First-principles data

amorphous Si3N4 bearing 4.3 NH2 groups and 4.3 NH groups per square nanometer, F atom (in C2F3O2; bonded to C; one of 3 alike) of reacted CF3COOH (split into C2F3O2 (on Si) and H (on N)), 0.86 nm⁻² coverage
functional: PBEsol ΔSCF on r2SCAN+rVV10 geometries
remark: not checked against measurements; one small patch, and a learned potential made the glass; the surface is metastable, as it has a lower form; other products may be lower
core-level F 1s binding-energy shift (relative to F bonded to C in gaseous CF3COOH): -1.73 eV